Computed values

According to r²SCAN+rVV10, triclinic C28H18Cl6 (space group #2) has a shortest C–H bond length of 1.08 Å, a C–C nearest-neighbor distance of 1.34 Å and a shortest C–Cl bond length of 1.74 Å.